Simulation summary

[r2SCAN] interstitial Cl in amorphous In-Ga-Zn oxide (In:Ga:Zn = 4:2:3), charge -1, as a chloride ion, with Cl bonded to Zn at 2.62 Å, In at 2.71 Å, Zn at 2.78 Å, In at 2.82 Å, In at 2.82 Å (remark: a learned potential made the glass): wavenumber of the highest harmonic normal mode of the defect in a frozen host = 254 cm-1, Bader charge on that Cl atom = -0.70 e
[r2SCAN] F_O defect in amorphous InGaZnO4, defect charge +1, fluoride anion with one Ga–F bond of 1.98 Å and two In–F bonds of 2.35 and 2.36 Å (remark: a learned potential made the glass): wavenumber of the highest harmonic normal mode of the defect in a frozen host = 361 cm-1, Bader charge on that F atom = -0.80 e
[r2SCAN] interstitial O in amorphous In-Ga-Zn oxide (In:Ga:Zn = 2:1:2), charge -2, as an oxide ion, with O bonded to In at 1.99 Å, In at 2.13 Å, In at 2.14 Å, In at 2.29 Å (remark: a learned potential made the glass): wavenumber of the highest harmonic normal mode of the defect in a frozen host = 665 cm-1, Bader charge on that O atom = -1.28 e
[r2SCAN] interstitial O in amorphous Ga-Zn oxide (Ga:Zn = 1:2), charge -2, as an oxide ion, with O bonded to Ga at 1.81 Å, Zn at 1.92 Å, Zn at 1.94 Å (remark: a learned potential made the glass): wavenumber of the highest harmonic normal mode of the defect in a frozen host = 714 cm-1, Bader charge on that O atom = -1.31 e